First-principles data

Compound, System, Functional, Remark, Result
Pbcn ZrO2 (010) slab in vacuum (5 cation layers), "orientation given in the axes of a 5.0 × 5.6 × 5.2 Å cell, both faces clean", r2SCAN+rVV10, not checked against measurements; the Pbcn crystal isn't quite a minimum; it may have no barrier to the lower form; only metastable, "vertical distance from cation layer 1 to cation layer 2, counted from the face where the vacuum level is higher 2.834 Å; vertical distance from cation layer 2 to cation layer 3, counted from the face where the vacuum level is higher 2.823 Å; vertical distance from cation layer 3 to cation layer 4, counted from the face where the vacuum level is higher 2.823 Å; vertical distance from cation layer 4 to cation layer 5, counted from the face where the vacuum level is higher 2.831 Å"
freestanding (110)-oriented tetragonal Hf0.5Zr0.5O2 (P42/nmc) thin film with a thickness of 6 cation layers, "3.6 x 3.6 x 5.2 Å reference cell for hkl, interleaved Hf and Zr planes, top and bottom surfaces each with 1 HF adsorbed per 26 Å² cell", r2SCAN+rVV10, not checked against measurements; it may have no barrier to the lower form; only metastable, "vertical distance from cation layer 1 to cation layer 2, counted from the surface and averaged over the upper and lower faces 2.602 Å; vertical distance from cation layer 2 to cation layer 3, counted from the surface and averaged over the upper and lower faces 2.522 Å; vertical distance from cation layer 3 to cation layer 4, counted from the surface and averaged over the upper and lower faces 2.545 Å"